Computed values

Within PBEsol on HSE06 geometries, a pair made of Ga replacing Si and Mg replacing Si (Ga_Si–Mg_Si) in 4H-SiC in P6_3mc (4H polytype, charge 0, spin 3/2, on the hexagonal site of Si and the quasi-cubic site of Si, about Cs symmetry, nucleus: Si with 4 C at 1.86 to 1.88 Å, 3.89 Å from the atom with the most spin, mean of 2 alike) is found to have a Voronoi atomic spin population ρ of 0.012 electrons.

Within DD-PBE0 on HSE06 geometries, B on Si's site next to Se on Si's site in diamond cubic Si in Fd-3m (charge 0, spin 1/2, about Cs symmetry, nucleus: Si with 4 Si at 2.36 Å, 8.07 Å from the atom with the most spin, mean of 2 alike) (remark: probably depends on the cell's size) is found to have a Voronoi atomic spin population ρ of 0.005 electrons.